{"compound": "TaIrP", "space_group": "Pnma", "method": "DFT (r2SCAN)", "formation enthalpy [eV atom⁻¹]": -0.70}
{"compound": "Ni9O10", "space_group": "C2/m, No. 12", "method": "r²SCAN+U", "calculated density [g/cm^3]": 6.39}
{"compound": "sulvanite Cu3NbTe4", "method": "DFT (r2SCAN)", "average volume per atom [Å³ per atom]": 26.5}
{"compound": "Th3NbSn4Ge", "space_group": "P-31m", "method": "DFT (r2SCAN)", "formation enthalpy [eV atom⁻¹]": -0.56}